## WC (space group P-6m2), free-standing wire, 0.43 nm across and running along [2-1-10],, modeled as a periodic W2C2 cell of 4 atoms
r2SCAN meta-GGA results
share of the bulk's bonds lost in the ideal cut (bonds of up to 2.64 Å): 50 %
share of undercoordinated atoms in the ideal cut: 100 %